DFT results

Crystal	System	Method	Average bond distance r(Fe–F) [Å]	Mean Fe–O(water) bond distance [Å]	Number of hydrogen bonds donated to outer-sphere water molecules	Hydrogen-bond number N$_{HB}$ (donor: outer waters, acceptor: solute)
[FeF$_{2}$(H$_{2}$O)$_{4}$]+ in water	octahedral, spin multiplicity 6	B3LYP-D4/C-PCM with 12 explicit outer waters	1.892	2.093	8	3